TiMoAu [No. 129]
functional: HISS+SOC
calculated band gap: 0.00 eV

TaTiWSi6 [No. 42]
functional: PET-MAD-S 1.6 (machine-learned potential)
lowest optical phonon at the zone centre (negative if imaginary): 125.5 cm⁻¹

CdHg2In3Sb3Te3 [No. 8]
functional: DFT (PBEsol)
remark: without LO-TO splitting
highest zone-center phonon frequency: 180 cm⁻¹

Ta3Ni [No. 123]
functional: DFT-LDA
density of states within about 0.2 eV of the Fermi level: 0.992 states/eV per atom
mean Fermi velocity: 3.803 10⁵ m/s

La2ZnGe [Fm-3m]
functional: HISS+SOC
remark: without LO-TO splitting
highest zone-center phonon frequency: 141 cm⁻¹

Hg2ZnSSe2 [No. 156]
functional: PET-MAD-S 1.6 (machine-learned potential)
remark: without LO-TO splitting
highest zone-center phonon frequency: 311 cm⁻¹

MgPbSe2 [Pmn21]
functional: SCAN+rVV10
volume: 26.4 Å³ per atom

BSi2As [No. 122]
functional: HSE06 hybrid DFT
lowest optical phonon at the zone centre (negative if imaginary): 157.3 cm⁻¹

pyrite-type GeN2, (001) plane strained biaxially by +1%
functional: r2SCAN meta-GGA
volume: 8.7 Å³ per atom

ordered BeSnP1.5As0.5 [No. 5], (001) plane strained biaxially by +1.2%
functional: r2SCAN meta-GGA
lattice constant a: 12.39 Å
lattice constant b: 5.524 Å
lattice constant c: 5.428 Å
density: 4.229 g/cm³
mean distance to the nearest neighbour: 2.298 Å
shortest distance from As to its first shell of neighbours: 2.286 Å

ScReNi4 [No. 216]
functional: MACE-MPA-0 (machine-learned potential)
formation energy: -0.12 eV per atom

TiPt3S8 [No. 164]
functional: r2SCAN+D3(BJ)
lowest optical phonon at the zone centre (negative if imaginary): 22.55 cm⁻¹

ordered Rb0.25K0.75NaS [No. 107], shear strain of +5.4% between the [100] and [001] directions
functional: DFT (PBEsol)
lowest optical phonon at the zone centre (negative if imaginary): 68.27 cm⁻¹
mean electronic relative permittivity: 3.623
long-wavelength refractive index (mean over directions): 1.903

Ti6SeO5 [No. 189], (10-10) plane strained biaxially by +1%
functional: DFT (PBEsol)
remark: without LO-TO splitting
highest zone-center phonon frequency: 471 cm⁻¹

SrPtGa3 [No. 107]
functional: vdW-DF2
formation energy: -0.66 eV per atom

V2Ru3Zn [No. 123], -0.8% [001] uniaxial strain
functional: r2SCAN meta-GGA
remark: without LO-TO splitting
highest zone-center phonon frequency: 325 cm⁻¹

ordered Mg1.5Zn1.5Y2Mn [No. 139]
functional: AM05
remark: doubtful: it includes the strain energy of another functional's geometry
energy of mixing from Mg3Y2Mn and Zn3Y2Mn in the P4/mmm structure: 33.74 meV/atom

Mg3PtSi3Ge2 [No. 189]
functional: r2SCAN-L
density of states within about 0.2 eV of the Fermi level: 0.320 states/eV per atom

V2CuCS2 [P3m1]
functional: HSE12s
density of states within about 0.2 eV of the Fermi level: 0.275 states/eV per atom

KIrS2 [No. 160]
functional: PBEsol+SOC
formation energy: -0.78 eV per atom

KCdSbI5Br [No. 1]
functional: SG4
calculated smallest direct gap: 2.433 eV

CaInO2Br [No. 12]
functional: DFT (PBEsol)
mean electron effective mass: 0.33 electron masses

CdB2PbO6 [No. 148]
functional: r2SCAN meta-GGA
lowest optical phonon at the zone centre (negative if imaginary): 116.2 cm⁻¹
mean electronic relative permittivity: 4.085
long-wavelength refractive index (mean over directions): 2.021
birefringence (extraordinary less ordinary index): -0.217

CuRh2 [No. 139]
functional: r2SCAN meta-GGA
resistivity at 300 K: 14.4 μΩ cm

Ag2AsGaO4 [No. 164]
functional: DFT (PBEsol)
shear modulus (Hill average): 36.56 GPa
Young's modulus (Hill average): 100.5 GPa
elastic constant C11: 179.7 GPa
elastic constant C12: 76.97 GPa
elastic constant C13: 99.17 GPa

Sb3GaSe2S2Te2 [No. 8]
functional: r2SCAN+D3(BJ)
volume: 27.6 Å³ per atom

ZrZnGe2 [P4/nmm]
functional: SevenNet-l3i5 (machine-learned potential)
shear modulus (Hill average): 36.05 GPa
Young's modulus (Hill average): 97.48 GPa
elastic constant C11: 164.3 GPa
elastic constant C12: 111.2 GPa
elastic constant C13: 74.78 GPa
elastic constant C33: 148.6 GPa

La6Al3Zn2Cd [No. 65]
functional: DFT (PBEsol)
density of states within about 0.4 eV of the Fermi level: 0.811 states/eV per atom
shear modulus (Hill average): 24.15 GPa
Young's modulus (Hill average): 62.59 GPa
highest zone-centre vibration of the computed cell: 226.0 cm⁻¹
energy of mixing from La2AlCd and La2AlZn in the P4/mmm structure: 7.588 meV/atom
Poisson's ratio (Hill average): 0.296

Cs2P2SO5 [No. 44]
functional: r2SCAN meta-GGA
lowest optical phonon at the zone centre (negative if imaginary): -37.12 cm⁻¹
mean electronic relative permittivity: 2.316
long-wavelength refractive index (mean over directions): 1.522

Cd4S2SeTe [R3m]
functional: HSE06 hybrid DFT
calculated band gap: 0.76 eV

FrScSe2 [No. 166], cell parameters taken from FrLuSe2
functional: r2SCAN meta-GGA
lowest optical phonon at the zone centre (negative if imaginary): 45.63 cm⁻¹
mean electronic relative permittivity: 5.902
long-wavelength refractive index (mean over directions): 2.429
birefringence (extraordinary less ordinary index): -0.242

AgCd2GaTe4 [Pmn21]
functional: HSE06 hybrid DFT
formation energy: -0.50 eV per atom